Simulation summary

We ran r2SCAN+U on ZrV2O5 (space group Cc) and found that its theoretical least direct gap is 0.68 eV.